Task: estimate the EAM (force field) result for TiTa3Co8 in P-4m2 (-2% biaxial strain in the (001) plane).
Answer: total energy per atom referenced to zero strain 8.204 meV atom⁻¹ and mean in-plane normal stress in the tension-positive convention -5.169 GPa